Computed values

We ran a mean-field microkinetic model on rev-vdW-DF2 (worse than guessing on published processes) on thermal ALD of Mo on Mo(110) from Mo(C6H6)(CO)3, then N2O (doses: 10 Pa for 2 s then 100 Pa for 10 s, with 5 s purges) (remark: this model missed its lab check; the model has no sink for the precursor's carbon, so any that stays limits growth; saturation is unsure, as dense layers rebuild the surface; no growth of Mo, with solid MoO2 favoured; that may be false, as this functional puts deposition too far uphill; the lack of growth may be false, as a ligand can't leave in the model; a gap in growth may be false, as a full layer can jam in the model) and found that its net number of Mo atoms deposited per unit area per cycle at 300 °C is 0.00 atoms/nm².